DFT results

Task: estimate the r2SCAN result for Re at infinite dilution in C40 NbSi2 [P6_222, no. 180].
Answer: ΔH_sol(Re on Nb site) -0.71 eV, Nb-site substitutional solution enthalpy of Re at solute saturation 0.44 eV, change in supercell volume on replacing one niobium atom with rhenium -6.1 Å³ and Re_Nb–vacancy binding energy 0.42 eV